First-principles data

With TASK, we obtain for B5PAs3Sb (R3m) a calculated band gap of 0.7 eV.

With PET-OMat-S (machine-learned potential), we obtain for Cd1 Pb4 S3 Se2 (I4/mmm) (+2.4% uniaxial strain parallel to [001]) a volume of 28 Å³ per atom.

With r2SCAN+rVV10, we obtain for C2H7N3S2 (P-1) (under 2 GPa pressure) a volume of 9 Å³ per atom.

Calculations on GeSi4C (Imm2) (+1.6% uniaxial strain along [010]) with PBEsol yield a density of states within about 0.2 eV of the Fermi level of 0.044 states/eV per atom, an energy relative to the unstrained cell of 2.539 meV/atom and a uniaxial stress, positive in tension of 3.073 GPa.

Calculations on Nb1 O10 Sb1 Ta2 (Pm) (+3% equibiaxial strain in (010)) with PBEsol (remark: doubtful) yield a hole mass (harmonic mean over directions) of 5.559 m_e.

With LDA, we obtain for Hf1 N2 W1 (P-6) (+1.6% equibiaxial strain in (10-10)) a density of states within about 0.4 eV of the Fermi level of 0.169 states/eV per atom, an energy relative to the unstrained cell of 11.05 meV/atom and a mean in-plane stress, positive in tension of 9.628 GPa.

Calculations on C6H2B2F2Se4 (P-1) with rVV10 (remark: without LO-TO splitting) yield a highest zone-center phonon frequency of 3076 cm⁻¹.

Calculations on ordered Ga0.6Al0.4P0.4Sb0.6 (I-4m2) with PBEsol yield a lowest optical phonon at the zone centre (negative if imaginary) of 46.14 cm⁻¹.